Compound	Space group	Method	Result
LuNiSn	Pnma	DFT-PBE	magnetic moment 0.00 μB/atom
Cs2LiVF6	I4/mmm	r2SCAN+rVV10	mass per unit volume 4.67 g/cm³; energy above the lowest-energy combination of other phases 26 meV atom⁻¹; energy of cohesion 4.58 eV/atom